Computed values

Compound & Case & Functional & Remark & Result \\
\hline
interstitial H near the SiO$_2$/Si$_{0.75}$Ge$_{0.25}$(001) interface, with Si$_{0.75}$Ge$_{0.25}$ strained to match Si & depth 0.9 Å in Si$_{0.75}$Ge$_{0.25}$ (interface 2), 2-fold Si coordination for q = +1, 1-fold for q = -1 & hybrid DFT (HSE06) & one site in one model; a metastable level; this method missed its lab check & transition level above valence band of Si0.75Ge0.25 (+1/0) 0.76 eV; transition level below conduction band of Si0.75Ge0.25 (+1/0) 0.15 eV; transition level above valence band of amorphous SiO2 (+1/0) 5.15 eV; transition level below conduction band of amorphous SiO2 (+1/0) 2.32 eV; transition level above valence band of Si0.75Ge0.25 (0/-1) 0.42 eV; transition level below conduction band of Si0.75Ge0.25 (0/-1) 0.49 eV \\
trivalent silicon defect (neighbors: 2 Ge + 1 O) near the interface of Si-lattice-matched strained Si$_{0.75}$Ge$_{0.25}$(001) with a HfO$_2$-on-SiO$_2$ dielectric & Si$_{0.75}$Ge$_{0.25}$ side of interface 4, the lower (001) face of Si$_{0.75}$Ge$_{0.25}$ against SiO$_2$, 0.4 Å in & DFT (r2SCAN) & one site in one model; one charge is only metastable; the same calculation in HSE06 failed its lab check on Si and SiC & transition level above valence band of Si0.75Ge0.25 (+1/0) -0.28 eV \\
a Ge vacancy near the interface of pseudomorphic Si0.75Ge0.25 on Si(001) & 0.7 Å into the Si0.75Ge0.25 from interface 1, at a site bonded to 4 Si & HISS & one site in one model; a nearby site is lower; a lower state of another sort isn't counted; the same calculation in HSE06 missed its lab check & transition level above valence band of Si0.75Ge0.25 (+1/0) 0.05 eV \\